{"compound": "the gas-phase dissociative ionization e⁻ + SnClI2 → SnClI⁺ + I + 2 e⁻", "method": "PBE0-D3(BJ)//ωB97X-D3(BJ)", "remark": "not checked against measurements", "thermochemical onset at 0 K [eV]": 10.16}
{"compound": "reaction Ru(CH2CHCHCH2)(PhEt)* → Ru(CH2CHCHCH)(PhEt)* + H* on Ru(0001)", "system": "PhEt: ethylbenzene", "method": "rev-vdW-DF2", "remark": "this method missed its lab check", "activation energy (Ea) relative to the adsorbed reactant state [eV]": 0.48, "transition-state energy relative to the gas-phase reactant [eV]": -2.90}